## C15H11FO [Cc]
r2SCAN+rVV10 results
minimum C–H interatomic distance: 1.08 Å
minimum C–O interatomic distance: 1.23 Å
shortest C–C distance: 1.35 Å
minimum C–F interatomic distance: 1.35 Å

## tetragonal Tl₄HgCl₄ [I4/m, No. 87]
r2SCAN+rVV10 results
electron effective mass m*: 0.82 m₀

## trigonal KLiPbF₆ [P3̄1c, No. 163]
DFT (r2SCAN) results
hole effective mass in the ab plane: 16 m₀

## orthorhombic CeTeCl [Pnma, No. 62]
hybrid DFT (HSE06) results
computed Eg^dir: 1.41 eV